First-principles data

[a collision-limit estimate on ωB97M-V//PBE0-D3(BJ)] gas-phase reaction InMe2(OSiMe3) → InMe2 + OSiMe3 (remark: not checked against measurements): maximum possible log10 k∞ at 200 °C, k∞ in s⁻¹ = -26.1, maximum possible log10 k∞ at 300 °C, k∞ in s⁻¹ = -18.1, maximum possible log10 k∞ at 400 °C, k∞ in s⁻¹ = -12.5
[a collision-limit estimate on r²SCAN-D4//PBE0-D3(BJ)] gas-phase reaction PPh3 → PPh2 + Ph (remark: not checked against measurements): maximum possible log10 k∞ at 200 °C, k∞ in s⁻¹ = -13.1, maximum possible log10 k∞ at 300 °C, k∞ in s⁻¹ = -7.2, maximum possible log10 k∞ at 400 °C, k∞ in s⁻¹ = -3.1
[a collision-limit estimate on ωB97M(2)//PBE0-D3(BJ)] gas-phase reaction PH2(NHtBu) → PH2 + NHtBu (remark: not checked against measurements): maximum possible log10 k∞ at 200 °C, k∞ in s⁻¹ = -15.0, maximum possible log10 k∞ at 300 °C, k∞ in s⁻¹ = -9.0, maximum possible log10 k∞ at 400 °C, k∞ in s⁻¹ = -4.9
[a collision-limit estimate on CCSD(T)//PBE0-D3(BJ)] gas-phase reaction ScCp2(tBu) → ScCp2 + tBu (remark: not checked against measurements): maximum possible log10 k∞ at 200 °C, k∞ in s⁻¹ = -3.3, maximum possible log10 k∞ at 300 °C, k∞ in s⁻¹ = 0.9, maximum possible log10 k∞ at 400 °C, k∞ in s⁻¹ = 3.8
[a collision-limit estimate on r²SCAN-D4//PBE0-D3(BJ)] gas-phase reaction YCp2(NCO) → YCp2 + NCO (remark: not checked against measurements): maximum possible log10 k∞ at 200 °C, k∞ in s⁻¹ = -39.1, maximum possible log10 k∞ at 300 °C, k∞ in s⁻¹ = -29.1, maximum possible log10 k∞ at 400 °C, k∞ in s⁻¹ = -22.1
[a collision-limit estimate on PBE0-D3(BJ)] gas-phase reaction Rh(MeCp)(C2H4)2 → Rh(MeCp)(C2H4) + C2H4 (remark: not checked against measurements): maximum possible log10 k∞ at 200 °C, k∞ in s⁻¹ = 0.0, maximum possible log10 k∞ at 300 °C, k∞ in s⁻¹ = 3.2, maximum possible log10 k∞ at 400 °C, k∞ in s⁻¹ = 5.4
[a collision-limit estimate on r²SCAN-D4//PBE0-D3(BJ)] gas-phase reaction GaH2(NMe2) → GaH2 + NMe2 (remark: not checked against measurements): maximum possible log10 k∞ at 200 °C, k∞ in s⁻¹ = -15.8, maximum possible log10 k∞ at 300 °C, k∞ in s⁻¹ = -9.7, maximum possible log10 k∞ at 400 °C, k∞ in s⁻¹ = -5.5
[a collision-limit estimate on ωB97M-V//PBE0-D3(BJ)] gas-phase reaction SeMeEt → SeMe + Et (remark: not checked against measurements): maximum possible log10 k∞ at 200 °C, k∞ in s⁻¹ = -8.8, maximum possible log10 k∞ at 300 °C, k∞ in s⁻¹ = -4.0, maximum possible log10 k∞ at 400 °C, k∞ in s⁻¹ = -0.6
[a collision-limit estimate on r²SCAN-D4//PBE0-D3(BJ)] gas-phase reaction Ti(NMe2)3(OEt) → Ti(NMe2)3 + OEt (remark: not checked against measurements): maximum possible log10 k∞ at 200 °C, k∞ in s⁻¹ = -28.3, maximum possible log10 k∞ at 300 °C, k∞ in s⁻¹ = -19.9, maximum possible log10 k∞ at 400 °C, k∞ in s⁻¹ = -14.0
[a collision-limit estimate on CCSD(T)//PBE0-D3(BJ)] the gas-phase reaction Sn(allyl)2 → Sn(allyl) + allyl (remark: not checked against measurements; the program warned about an electronic state): maximum possible log10 k∞ at 200 °C, k∞ in s⁻¹ = -1.4, maximum possible log10 k∞ at 300 °C, k∞ in s⁻¹ = 2.2, maximum possible log10 k∞ at 400 °C, k∞ in s⁻¹ = 4.7
[a collision-limit estimate on PBE0-D3(BJ)] gas-phase reaction SbMe2(NMe2) → SbMe2 + NMe2 (remark: not checked against measurements): maximum possible log10 k∞ at 200 °C, k∞ in s⁻¹ = -3.8, maximum possible log10 k∞ at 300 °C, k∞ in s⁻¹ = 0.1, maximum possible log10 k∞ at 400 °C, k∞ in s⁻¹ = 2.9
[a collision-limit estimate on ωB97M-V//PBE0-D3(BJ)] the gas-phase reaction Ru(vtms)(CO)4 → Ru(vtms)(CO)3 + CO, vtms: vinyltrimethylsilane (remark: not checked against measurements): maximum possible log10 k∞ at 200 °C, k∞ in s⁻¹ = 4.8, maximum possible log10 k∞ at 300 °C, k∞ in s⁻¹ = 7.1, maximum possible log10 k∞ at 400 °C, k∞ in s⁻¹ = 8.6
[a collision-limit estimate on CCSD(T)//PBE0-D3(BJ)] gas-phase reaction ScCp2(SiMe3) → ScCp2 + SiMe3 (remark: not checked against measurements): maximum possible log10 k∞ at 200 °C, k∞ in s⁻¹ = -6.4, maximum possible log10 k∞ at 300 °C, k∞ in s⁻¹ = -1.9, maximum possible log10 k∞ at 400 °C, k∞ in s⁻¹ = 1.3
[a collision-limit estimate on CCSD(T)//PBE0-D3(BJ)] gas-phase reaction TaCl3(OH)2 → TaCl2(OH)2 + Cl (remark: not checked against measurements): maximum possible log10 k∞ at 200 °C, k∞ in s⁻¹ = -25.6, maximum possible log10 k∞ at 300 °C, k∞ in s⁻¹ = -18.1, maximum possible log10 k∞ at 400 °C, k∞ in s⁻¹ = -12.9
[a collision-limit estimate on ωB97M-V//PBE0-D3(BJ)] the gas-phase reaction Ga(thd) → Ga + thd, thd: 2,2,6,6-tetramethyl-3,5-heptanedionato (remark: not checked against measurements): maximum possible log10 k∞ at 200 °C, k∞ in s⁻¹ = -28.9, maximum possible log10 k∞ at 300 °C, k∞ in s⁻¹ = -20.7, maximum possible log10 k∞ at 400 °C, k∞ in s⁻¹ = -14.9
[a collision-limit estimate on ωB97M-V//PBE0-D3(BJ)] gas-phase reaction Al(GeH3)Cl2 → AlCl2 + GeH3 (remark: not checked against measurements): maximum possible log10 k∞ at 200 °C, k∞ in s⁻¹ = -14.7, maximum possible log10 k∞ at 300 °C, k∞ in s⁻¹ = -9.1, maximum possible log10 k∞ at 400 °C, k∞ in s⁻¹ = -5.3
[a collision-limit estimate on r²SCAN-D4//PBE0-D3(BJ)] gas-phase reaction Ni(CO)3(NH3) → Ni(CO)3 + NH3 (remark: not checked against measurements): maximum possible log10 k∞ at 200 °C, k∞ in s⁻¹ = 8.5, maximum possible log10 k∞ at 300 °C, k∞ in s⁻¹ = 10.0, maximum possible log10 k∞ at 400 °C, k∞ in s⁻¹ = 11.1
[a collision-limit estimate on PBE0-D3(BJ)] gas-phase reaction [ZnHEt]2 → 2 ZnHEt (remark: not checked against measurements): maximum possible log10 k∞ at 200 °C, k∞ in s⁻¹ = 12.9
[a collision-limit estimate on PBE0-D3(BJ)] gas-phase reaction SiMe3(NCO) → SiMe3 + NCO (remark: not checked against measurements): maximum possible log10 k∞ at 200 °C, k∞ in s⁻¹ = -37.7, maximum possible log10 k∞ at 300 °C, k∞ in s⁻¹ = -27.9, maximum possible log10 k∞ at 400 °C, k∞ in s⁻¹ = -21.0
[a collision-limit estimate on CCSD(T)//PBE0-D3(BJ)] the gas-phase reaction ZnMe(nBu) → ZnMe + nBu (remark: not checked against measurements): maximum possible log10 k∞ at 200 °C, k∞ in s⁻¹ = -14.9, maximum possible log10 k∞ at 300 °C, k∞ in s⁻¹ = -9.1, maximum possible log10 k∞ at 400 °C, k∞ in s⁻¹ = -5.0
[a collision-limit estimate on PBE0-D3(BJ)] gas-phase reaction Nb(NtBu)F3 → Nb(NtBu)F2 + F (remark: not checked against measurements): maximum possible log10 k∞ at 200 °C, k∞ in s⁻¹ = -46.9, maximum possible log10 k∞ at 300 °C, k∞ in s⁻¹ = -35.6, maximum possible log10 k∞ at 400 °C, k∞ in s⁻¹ = -27.7
[a collision-limit estimate on ωB97M(2)//PBE0-D3(BJ)] gas-phase reaction SnFCl3 → SnFCl2 + Cl (remark: not checked against measurements): maximum possible log10 k∞ at 200 °C, k∞ in s⁻¹ = -21.4, maximum possible log10 k∞ at 300 °C, k∞ in s⁻¹ = -14.6, maximum possible log10 k∞ at 400 °C, k∞ in s⁻¹ = -9.9
[a collision-limit estimate on ωB97M-V//PBE0-D3(BJ)] gas-phase reaction Mg(acac)2(PMe3) → Mg(acac)2 + PMe3, acac: acetylacetonato (remark: not checked against measurements; at the collision or kT/h limit): maximum possible log10 k∞ at 200 °C, k∞ in s⁻¹ = 13.0
[a collision-limit estimate on ωB97M(2)//PBE0-D3(BJ)] gas-phase reaction Cu(triaz) → Cu + triaz, triaz: 1,3-diisopropyltriazenido (remark: not checked against measurements): maximum possible log10 k∞ at 200 °C, k∞ in s⁻¹ = -13.7, maximum possible log10 k∞ at 300 °C, k∞ in s⁻¹ = -8.3, maximum possible log10 k∞ at 400 °C, k∞ in s⁻¹ = -4.5
[a collision-limit estimate on ωB97M-V//PBE0-D3(BJ)] gas-phase reaction SiF → Si + F (remark: not checked against measurements): maximum possible log10 k∞ at 200 °C, k∞ in s⁻¹ = -50.1, maximum possible log10 k∞ at 300 °C, k∞ in s⁻¹ = -38.7, maximum possible log10 k∞ at 400 °C, k∞ in s⁻¹ = -30.7
[a collision-limit estimate on CCSD(T)//PBE0-D3(BJ)] gas-phase reaction W(PF3)5 → W(PF3)4 + PF3 (remark: not checked against measurements): maximum possible log10 k∞ at 200 °C, k∞ in s⁻¹ = -2.4, maximum possible log10 k∞ at 300 °C, k∞ in s⁻¹ = 1.1, maximum possible log10 k∞ at 400 °C, k∞ in s⁻¹ = 3.6
[a collision-limit estimate on PBE0-D3(BJ)] gas-phase reaction Ni(C5Me5)2 → Ni(C5Me5) + C5Me5 (remark: not checked against measurements; a ground state's spin is unsure): maximum possible log10 k∞ at 200 °C, k∞ in s⁻¹ = -16.9, maximum possible log10 k∞ at 300 °C, k∞ in s⁻¹ = -10.1, maximum possible log10 k∞ at 400 °C, k∞ in s⁻¹ = -5.3
[a collision-limit estimate on CCSD(T)//PBE0-D3(BJ)] gas-phase reaction Se(SiH3)2 → Se(SiH3) + SiH3 (remark: not checked against measurements): maximum possible log10 k∞ at 200 °C, k∞ in s⁻¹ = -17.4, maximum possible log10 k∞ at 300 °C, k∞ in s⁻¹ = -11.2, maximum possible log10 k∞ at 400 °C, k∞ in s⁻¹ = -6.8
[a collision-limit estimate on ωB97M-V//PBE0-D3(BJ)] gas-phase reaction PtF6 → PtF5 + F (remark: not checked against measurements; the functionals disagree widely; spin-orbit coupling is treated only roughly): maximum possible log10 k∞ at 200 °C, k∞ in s⁻¹ = -1.5, maximum possible log10 k∞ at 300 °C, k∞ in s⁻¹ = 2.0, maximum possible log10 k∞ at 400 °C, k∞ in s⁻¹ = 4.4
[a collision-limit estimate on ωB97M-V//PBE0-D3(BJ)] the gas-phase reaction InCl(NH2)2 → InCl(NH2) + NH2 (remark: not checked against measurements): maximum possible log10 k∞ at 200 °C, k∞ in s⁻¹ = -14.3, maximum possible log10 k∞ at 300 °C, k∞ in s⁻¹ = -8.6, maximum possible log10 k∞ at 400 °C, k∞ in s⁻¹ = -4.6
[a collision-limit estimate on ωB97M-V//PBE0-D3(BJ)] gas-phase reaction BiCl2(NHMe) → BiCl2 + NHMe (remark: not checked against measurements): maximum possible log10 k∞ at 200 °C, k∞ in s⁻¹ = -3.8, maximum possible log10 k∞ at 300 °C, k∞ in s⁻¹ = 0.2, maximum possible log10 k∞ at 400 °C, k∞ in s⁻¹ = 2.9
[a collision-limit estimate on ωB97M(2)//PBE0-D3(BJ)] gas-phase reaction Zr(NMe2)3(OCH2CF3) → Zr(NMe2)3 + OCH2CF3 (remark: not checked against measurements): maximum possible log10 k∞ at 200 °C, k∞ in s⁻¹ = -36.3, maximum possible log10 k∞ at 300 °C, k∞ in s⁻¹ = -26.4, maximum possible log10 k∞ at 400 °C, k∞ in s⁻¹ = -19.5